Computed values

| formula | symmetry | case | method | remark | result |
|---|---|---|---|---|---|
| a-TiO$_{2}$ | - | reaction Ti-O + H2O → Ti-OH + H-O of one molecule with one Ti-O bond, local geometry of one bond selected for a low transition state: length 1.88 Å, Ti–O–Ti angles involving it 101° and 127°, 5 O nearest neighbours at the attacked Ti, 3 Ti at the leaving O | PBE0-D3(BJ) on r2SCAN+rVV10 geometries | barely checked against measurements; a learned potential made the glass; other bonds change too; probably about 0.2 eV too low, to judge by coupled cluster on molecules; the search is unsure in glasses with a metal; the attacked bond doesn't fully break | transition-state energy (relative to the free gas and the empty glass) -0.14 eV; activation barrier (from the molecule's lowest state beside the bond) 0.76 eV |
| vanadium-for-hafnium substitution in an isolated 1T-phase HfSe$_{2}$ monolayer | - | - | HSE06 | depends on the cell's size; a hybrid suits the metal reservoir poorly; a lower bound, as the guest's own compounds aren't counted; not checked against measurements | formation energy when neutral (Hf-rich, with V from bcc V) 2.18 eV; formation energy when neutral (Se-rich, with V from bcc V) -2.47 eV |
| diamond cubic silicon | - | $\mathrm{H_{i}}$–$\mathrm{Sb_{Si}}$ pair, charge 0, C3v symmetry, local vibrational mode: the 2nd highest of 2, a bend or wag of H across its bond to Si, 2-fold degenerate | HSE06 at r2SCAN's lattice | - | harmonic wavenumber (64-site cell, one k-point) 840 cm-1 |
| Ir on Mo's site in free-standing monolayer 2H-MoSe2 | - | - | HSE06 | such values missed their lab check | transition level above valence band (0/-1) 1.59 eV; transition level below conduction band (0/-1) 0.38 eV; transition level relative to the vacuum level (0/-1) -4.13 eV |
| non-crystalline In–Ga–Zn oxide with [In]:[Ga]:[Zn] = 2:1:1 | - | Ga atom (bonded to 4 O; 3.88 Å from the defect) at interstitial H (charge +1; as a hydroxyl; nearest metals Zn at 2.3 Å, Zn at 2.3 Å, In at 2.6 Å, Ga at 2.8 Å and In at 3.0 Å) | r²SCAN | not checked against measurements; a learned potential made the glass; without the cell's charged background, about 0.2 eV higher per unit of positive charge; with the core hole its sign may differ | initial-state Ga 1s binding-energy shift (relative to its element's mean in the defect-free film) 0.05 eV; initial-state Ga 1s binding-energy shift (relative to the same atom without the defect) 0.07 eV |
| α-quartz silica | - | $\mathrm{H_{i}}$–$\mathrm{Ge_{Si}}$ pair, charge state +1, C1 symmetry | PBEsol at r2SCAN's lattice | - | bond length H-O (at the defect, 72-site cell, one k-point) 1.008 Å; distance H···O (to the nearest acceptor that the defect's H faces, 72-site cell, one k-point) 2.016 Å |
| monoclinic HfO2(010) between W(110) electrodes | - | O atom (bonded to 3 Hf at 2.09 to 2.27 Å and 1 W at 2.15 Å; 2.1 Å into the monoclinic HfO2(010) from the electrode's outer plane) in a stack | r2SCAN ΔSCF | atoms' shifts narrowly missed their lab check; one small model of the interface; the shift's zero is unsure by a few tenths of an eV | core-level O 1s binding-energy shift (relative to the mean line 3 to 5.5 Å from the metal in the monoclinic HfO2(010)) 0.33 eV |
| cubic Y2O3 | Ia-3 | Si on Y's site next to a vacancy of Y, charge -2, C1 symmetry, local vibrational mode: the highest of 4, mainly a stretch of O-Si | RPBE at r2SCAN's lattice | its lab check passed, but had no case like this | harmonic wavenumber 845 cm-1 |
| W(110) with 8.0 F per nm² on its terrace | - | etch step *WF3 + *F → WF4(g) (the W is an adatom, and takes F from the terrace), 1.13 nm² cell | transition-state theory on rev-vdW-DF2//r2SCAN+rVV10 | not checked against measurements; a higher saddle may lie on the way; the products lie above the transition state | log10 of the rate constant of crossing the barrier in s⁻¹ (25 °C) -2.6; log10 of the rate constant of crossing the barrier in s⁻¹ (250 °C) 4.0; log10 of the rate constant of crossing the barrier in s⁻¹ (600 °C) 7.5 |
| perovskite SrTiO3 with 3 La for Sr and 3 Al for Ti in 8 formula units | - | one quasi-random cell, stress-free, space group P1, pseudocubic axes a ≤ b ≤ c | LDA | not checked against measurements | lattice constant a 3.798 Å; lattice constant b 3.799 Å; lattice constant c 3.844 Å; volume per formula unit 55.46 Å³; mean bond angle at the anions that join octahedra 169.9 degrees |
| cubic platinum dialuminide | Fm-3m, no. 225 | $\mathrm{Pt_{Al}}$ | r2SCAN + dilute-defect thermodynamics | not checked against measurements | effective (Arrhenius) formation energy at 300 °C (stoichiometric crystal) 2.67 eV; effective (Arrhenius) formation energy at 300 °C (0.2 at.% excess Al) 4.16 eV; effective (Arrhenius) formation energy at 300 °C (0.2 at.% excess Pt) 1.92 eV |
| amorphous InGaZnO$_{4}$ containing an F_i defect | - | site occupied as fluoride at defect charge -1, F bound 1.99 Å from Ga and 2.32 Å from Zn, electron chemical potential at the CBM, ½F$_{2}$ reference state | r²SCAN | a learned potential made the glass; not checked against measurements; one site in one model | formation energy (charge -1) -3.28 eV |
| loss of one H from AlH$_{3}$(N(CH$_{3}$)$_{3}$)* to form AlH$_{2}$(N(CH$_{3}$)$_{3}$)* and H* on rhodium (111) | - | - | harmonic transition-state theory on rev-vdW-DF2 | this method missed its lab check on barriers; it probably has a faster way to split | log10 of the backward rate constant in s⁻¹ (300 °C, per site at unit coverages) 12.2; log10 of the reaction probability per collision from the gas (300 °C) 0.0 |
| TiN(100) (clean surface) | - | reaction AlHMe2 → C2H6Al* + H* (by C-H scission, with the H going to the surface's N; AlHMe2 = hydridodimethylaluminium), surface cell area 1.16 nm² | RPBE//r2SCAN+rVV10 | not checked against measurements | reaction energy (from the separated reactants to the adsorbed products) 0.40 eV |
| bare NiO(100) | - | reaction Ni* + 2 CH3COOH(g) → Ni vacancy holding 2 H + Ni(CH3COO)2(g) at a top Ni atom (originally bonded to 5 O), 1.38 nm² cell | r2SCAN+rVV10 | this method missed its lab check on which materials etch; a structure isn't fully relaxed; another spin state is close in energy | overall reaction energy per atom removed 0.85 eV |
| polar o-HfO$_{2}$ co-doped with cation-site Sc (12.5%) and anion-site F (6.25%) | - | zero stress, single Hf$_{28}$Sc$_{4}$O$_{60}$F$_{4}$ SQS, single domain, axis 1 ∥ long axis, axis 3 ∥ P (fluorite reference) | LDA | not checked against measurements | piezoelectric constant d33 -2.0 pm/V; piezoelectric constant d31 -1.5 pm/V; piezoelectric constant d32 -2.0 pm/V; piezoelectric constant d15 -2.0 pm/V; piezoelectric constant d24 6.4 pm/V; piezoelectric constant d33,f of a clamped film (along c) -3.15 pm/V |
| gas-phase reaction SbH2(SH) → SbH + H2S | - | - | PBE0-D3(BJ) | not checked against measurements; the products need a change of spin | activation enthalpy at 298 K (one step) 163.5 kJ/mol; activation entropy at 298 K and 1 bar (one step) 4 J/(mol K) |
| non-crystalline In–Ga–Zn oxide with [In]:[Ga]:[Zn] = 1:2:1 | - | O atom (bonded to 1 In, 1 Ga and 2 Zn; 2.79 Å from the defect) at an O vacancy (charge 0; the missing O was bonded to 3 Ga; nearest metals Ga at 1.6 Å, Ga at 1.8 Å, Ga at 2.4 Å, Zn at 2.7 Å and Ga at 3.5 Å) | r²SCAN | not checked against measurements; a learned potential made the glass; with the core hole its sign may differ | initial-state O 1s binding-energy shift (relative to its element's mean in the defect-free film) 0.22 eV; initial-state O 1s binding-energy shift (relative to the same atom without the defect) 0.10 eV |
| amorphous SiO2 with one OH group to six Si (modelled as Si36O75H6) | - | one Ne atom, at one cell's bottleneck, in a ring of 7 Si and 7 O atoms, centred 2.01 Å from the nearest atom of the undisturbed glass, closest contact Ne to H 2.16 Å, at the transition state | r2SCAN+rVV10 | the glass is a bond-switching model | Bader charge of Ne -0.03 e; largest displacement of an atom of the glass 0.29 Å; strain energy of the glass 0.16 eV |
| interstitial hydrogen in amorphous indium gallium zinc oxide (In:Ga:Zn = 1:3:6) | - | +1 charge, hydroxyl H on an O linked to Zn at 2.08, 2.15 Å and In at 2.32 Å, next O at 2.18 Å from H | r²SCAN | a learned potential made the glass; this method's wavenumbers just missed their lab check | harmonic O-H stretch wavenumber 3745 cm-1; O-H bond length 0.966 Å; Bader charge of H 0.56 e |
| gas-phase ion-pair formation e⁻ + PO(OMe)2 → PO(OMe)⁻ + OCH3⁺ (rearranged) + e⁻ | - | - | CCSD(T)//ωB97X-D3(BJ) | not checked against measurements | thermochemical threshold energy at 0 K 8.78 eV |
| Si$_{4}$O$_{5}$N$_{2}$ on Si(001) | - | Si dangling bond (backed by three Si, a model of the Pb1 centre) with added SH near the interface, located in Si, interface 2 at a distance of 1.1 Å | HISS | one site in one model; one charge is only metastable; a lower structure may be missing; the passivant also bonds to other atoms; the same calculation in HSE06 missed its lab check | transition level above valence band of Si (+2/+1) -0.23 eV |
| gas-phase reaction SnMe3(NEtMe) → SnHMe3 + MeN=CHMe | - | - | transition-state theory on r2SCAN-D4//PBE0-D3(BJ) | not checked against measurements | log10 of the high-pressure rate constant in s⁻¹ (200 °C) -11.5; log10 of the high-pressure rate constant in s⁻¹ (300 °C) -7.2; log10 of the high-pressure rate constant in s⁻¹ (400 °C) -4.1 |
| zincblende indium phosphide | - | $\mathrm{Sn_{In}}$, q = +1, defect density 1×10²⁰ cm⁻³, without phonon-carrier scattering | PBEsol (partly with r2SCAN force constants) + T-matrix and Boltzmann transport | the same calculation in r2SCAN missed its lab check on dopants that give free carriers; the defect's scattering is probably a little low | lattice thermal conductivity at 300 K (free paths limited by boundaries to 20 nm) 4.28 W/(m K); lattice thermal conductivity at 300 K (free paths limited by boundaries to 100 nm) 10.8 W/(m K); lattice thermal conductivity at 300 K (free paths limited by boundaries to 1000 nm) 25.4 W/(m K) |
| isolated slab with 2 metal-atom layers built from bulk ferroelectric Pca21 Hf$_{0.5}$Zr$_{0.5}$O$_{2}$ in the (111) orientation | - | polar c axis, layer-by-layer Hf/Zr ordering, 4 adsorbed H$_{2}$O per face per 45 Å² surface unit cell | r2SCAN on r2SCAN+rVV10 geometries | not checked against measurements; some molecules are loosely bound and turn easily; sensitive to the arrangement of H | vacuum level at the polarization's positive face minus that at its negative face -0.31 eV |
| w-aluminum nitride | - | $\mathrm{Au_{Al}}$, q = +1, S = 3/2, without phonon–carrier scattering, orientational average | HSE06 (partly with r2SCAN force constants) + T-matrix and Boltzmann transport | the same calculation in r2SCAN missed its lab check on dopants that give free carriers; the defect's scattering is probably a little low; leaves out scattering by the defect's spin or reorientation; from a small supercell, whose images affect the defect strongly | threshold defect concentration (lowering the lattice thermal conductivity at 300 K by 10%) 1.9e+18 cm⁻³; threshold defect concentration (lowering the lattice thermal conductivity at 300 K by 50%) 4.2e+19 cm⁻³ |
| 4H-SiC (P63mc) with N on 1.56% of the C sites (7.6×10²⁰ cm⁻³) | - | periodic array of neutral dopants, site beside 4 Si (quasi-cubic), at the undoped r2SCAN lattice, site symmetry 3m, no spin-orbit coupling | r²SCAN | the same calculation in HSE06 missed its lab check; another form is close in energy, and other methods may prefer it; the Fermi level is uncertain | Fermi level above the valence band edge 2.838 eV |
| isolated neutral K–Re atom pair | - | best candidate found for the electronic ground state | scalar-relativistic r2SCAN | - | energy of the next electron configuration found above the lowest (0.9 Å apart) 0.37 eV; energy of the next electron configuration found above the lowest (1.2 Å apart) 0.88 eV; energy of the next electron configuration found above the lowest (1.3 Å apart) 0.19 eV; energy of the next electron configuration found above the lowest (1.5 Å apart) 0.04 eV; energy of the next electron configuration found above the lowest (1.6 Å apart) 0.33 eV; energy of the next electron configuration found above the lowest (1.8 Å apart) 0.53 eV |
| beta-silicon nitride | P6$_{3}$/m, no. 176 | $\mathrm{Si_{N}}$, charge -1, on the N site with 3 Si at 1.73 to 1.74 Å, atom: Si with 3 Si at 2.12 to 2.17 Å, part of the defect | r²SCAN | - | Bader charge of Si (ground state) 0.96 e; change in the Bader charge of Si (from the perfect crystal) -2.12 e |
| gas-phase dissociative ionization e⁻ + ZnEt → Zn⁺ + C2H5 + 2 e⁻ | - | - | r2SCAN-D4//ωB97X-D3(BJ) | not checked against measurements | thermochemical threshold energy at 0 K 9.90 eV |
| initially unpassivated copper (100) surface with chlorine adsorbed to an areal density of 7.9 atoms/nm² | - | removal of one surface atom as CuCl2(g), 1.01 nm² supercell | rev-vdW-DF2//r2SCAN+rVV10 | not checked against measurements; an upper bound | removal energy (at the easiest site found, with any ligands taken from the surface) 3.89 eV |
| fragmentation of a free Se(CF$_{3}$) molecule into CF$_{3}$⁺ + Se⁻ by inelastic electron scattering | - | - | r2SCAN-D4//ωB97X-D3(BJ) | not checked against measurements | thermochemical threshold energy at 0 K 9.65 eV |